First-principles data

1. amorphous indium gallium zinc oxide with an atomic ratio of In:Ga:Zn = 5:1:6, Zn atom (neighbours O at 1.83, 1.90 and 1.91 Å; nearest metal Ga at 2.82 Å; 2.56 Å from the defect) at an O vacancy (charge +2; the missing O was bonded to 4 Zn; nearest metals Zn at 2.5 Å, Zn at 2.6 Å, Zn at 2.6 Å, Zn at 2.9 Å and Zn at 3.0 Å): r²SCAN ΔSCF (remark: not checked against measurements; a learned potential made the glass; without the cell's charged background, about 0.2 eV higher per unit of positive charge) Zn 2p binding energy relative to the average for zinc in the defect-free film 0.64 eV
2. α-cristobalite SiO2(101) with 4.9 single silanols per nm², band of the Ru-C stretch of CH2 bonded to C and Ru (mixed with the skeletal bend at C bonded to three C and Ru; 2 modes per cell) at the reacting site after the step O-H* + Ru(EtCp)(dmpd) → O-Ru(dmpd)* + EtCpH (dmpd = 2,4-dimethylpentadienyl), 1.6 nm² cell: GGA-PBEsol (remark: the product may have lower forms) bond length averaged over the stretching bonds 2.088 Å
3. a shorted capacitor of tetragonal (P4mm) PbTiO3 (001) between Al(001) electrodes, 16 cation planes thick, ending in TiO2 below and PbO above, fcc Al strained to fit the film, abrupt single-domain model: RPBE on r²SCAN+rVV10 geometries (remark: not checked against measurements; carriers spilled into the film in r2SCAN+rVV10, so barriers and fields reflect a pinned band edge, not the interface; an electrode reconstructed; sensitive to the k-mesh) ferroelectric modulation of the two-interface mean electron barrier (P↑ minus P↓) 0.19 eV
4. amorphous indium gallium zinc oxide with an atomic ratio of In:Ga:Zn = 1:2:1, In atom (with a share of the trapped electrons; neighbours O at 2.07, 2.16 and 2.23 Å; nearest metal Ga at 2.64 Å; 1.25 Å from the defect) at an O vacancy (charge 0; the missing O was bonded to 1 In, 1 Ga and 1 Zn; nearest metals In at 1.3 Å, Ga at 1.7 Å, Zn at 3.2 Å, In at 3.4 Å and Zn at 3.5 Å): LAK on r²SCAN geometries (remark: such values missed their lab check, which had only other elements; a learned potential made the glass; includes a lasting rearrangement of the glass) ¹¹⁵In C_Q -403 MHz, EFG asymmetry parameter η 0.73
5. SH,H-co-terminated Ge(100)-(2×1), one SH and one H per dimer, with same-side placement of every SH in the row, etch step (*Ge)2(*GeH)Ge(SH) + HF(g) + HF(g) → (*Ge)(*GeH)GeF(SH) + *GeH + HF(g) (HF breaking the Ge-Ge back bond, with a second HF as the proton's relay), site Ge starting with bonds to S at 2.26 Å and to Ge at 2.45, 2.46, 2.50 Å, 1.28 nm² cell: r²SCAN+rVV10 (remark: not checked against measurements; a better way to the gas may need less) E_des(product) 0.52 eV
6. bare MgO(100), one impact of a neutral 15 eV Ar atom, incident along the normal, aimed at a point 0.1 Å from the highest Mg atom, on a line that passes 0.10 Å from Mg at the top and 0.09 Å from O 2.1 Å below the top, slab at 0 K, depths below the host's highest atom, negative above it: r²SCAN molecular dynamics (remark: one trajectory, not a mean) shortest projectile–atom distance in the 97 fs snapshot 2.35 Å, shortest projectile–atom distance in the 115 fs snapshot 2.85 Å, shortest projectile–atom distance in the 130 fs snapshot 3.36 Å, shortest projectile–atom distance in the 145 fs snapshot 3.95 Å
7. TiN(100) surface with one Ti atom 2.2 Å below it replaced by Zr: rev-vdW-DF2 (remark: this method missed its lab check on pure metals) E_f(Zr_Ti) with respect to solid Zr and Ti 0.73 eV, segregation energy E_seg with respect to the same type of site at a depth of 4.2 Å (negative if this site is favoured) 0.19 eV
8. isolated zinc adatom at a B step on Zn(0001): RPBE (remark: the same calculation in r2SCAN+rVV10 missed its lab check on metal adatoms) step-foot adsorption energy, E_ads = E(slab+atom) − E(slab) − E(atom) -0.43 eV
9. the reaction WOF4* → WF4* + O* on Si-terminated tetragonal WSi2(112) precovered with 3.2 N(CH3)2 per nm², 1.24 nm² cell: optB88-vdW//rev-vdW-DF2 (remark: the same calculation in rev-vdW-DF2 missed its lab check on clean surfaces' barriers; the barrier may be too high, as the path starts above the reactants' lowest state; the surface itself rearranges; a lower path, on which other bonds change too, may exist; any barrier to entering the layer is left out; only an estimate, as no saddle converged; further bonds break past the saddle) apparent activation barrier, referenced to the gas-phase reactant -0.08 eV
10. surface reaction Ir(acac)(CO)2* → Ir(CH3C(O)CC(CH3)O)(CO)2* + H* on the Ir(211) surface carrying 7.7 preadsorbed NH per square nanometre, 1.82 nm² cell, acac: acetylacetonate: harmonic transition-state theory on r²SCAN+rVV10//rev-vdW-DF2 (remark: the same calculation in rev-vdW-DF2 missed its lab check on clean surfaces' barriers; it may split as it lands; the barrier may be far too high, as the path may not begin at the reactant's lowest pose; may be too fast, as any rise to the separated fragments isn't counted) log10(k1/s⁻¹), forward step, T = 200 °C 7.9, log10(k1/s⁻¹), forward step, T = 300 °C 9.0, log10(k1/s⁻¹), forward step, T = 400 °C 9.8
11. niobium disilicide (NbSi2) (P6222, No. 180), vacancy-mediated Y diffusion, substituting for Nb, as a complex with a vacant Nb site: r²SCAN (remark: not checked against measurements) vacancy–solute binding energy, positive for attraction 0.27 eV
12. 3R-molybdenum(IV) sulfide, B substitutional on Mo: DD-RSH-CAM (remark: this method missed its lab check) charge-state transition level (-/2-) under the CBM 0.46 eV
13. amorphous indium gallium zinc oxide with an atomic ratio of In:Ga:Zn = 5:1:3, O atom (bonded to 1 Ga and 2 Zn; to 1 Ga and 3 Zn without the defect; 3.13 Å from the defect) at interstitial H (charge -1; as H on metal; nearest metals In at 1.8 Å, In at 1.9 Å, Zn at 2.8 Å, Ga at 2.9 Å and Zn at 3.2 Å): HSE06 on r²SCAN geometries (remark: such values missed their lab check; a learned potential made the glass; usually not the lowest form at this charge) oxygen-17 quadrupolar coupling C_Q 4.31 MHz
14. Si(100)-(2×1), with one H on each dimer atom, band of the bend of CH bonded to two C (the 9th highest in wavenumber of 9 such; one mode per cell) at the reacting site after the step Si-H* + SiPh(OMe)3 → Si-SiPh(OMe)2* + MeOH, 1.2 nm² cell: r²SCAN+rVV10 (remark: the product may have lower forms) ν̃_harm 717 cm^-1, harmonic freq. (deuterated, H → D) 553 cm^-1
15. monoclinic ZrO2 (P21/c), C on O's site next to N on O's site, charge 0, spin 1/2, on the O site with 4 Zr at a mean 2.21 Å and the O site with 3 Zr at a mean 2.09 Å, about C1 symmetry, nucleus: Zr with 5 O at 2.05 to 2.20 Å, 1 N at 2.11 Å and 1 C at 2.17 Å, 2.11 Å from the atom with the most spin: HSE (remark: this charge is never the stable one; the isotropic part lacks core polarization) axial hyperfine parameter b of ⁹¹Zr (defined by A∥ = a + 2b) 0.72 MHz
16. gas-phase dissociative electron attachment e⁻ + MnCp(CO)(NCMe) → Mn(CO)(NCMe)⁻ + Cp, NCMe: acetonitrile: PBE0-D3(BJ)//ωB97X-D3(BJ) (remark: not checked against measurements; a ground state's spin is unsure) thermochemical threshold Eth(0 K) 1.98 eV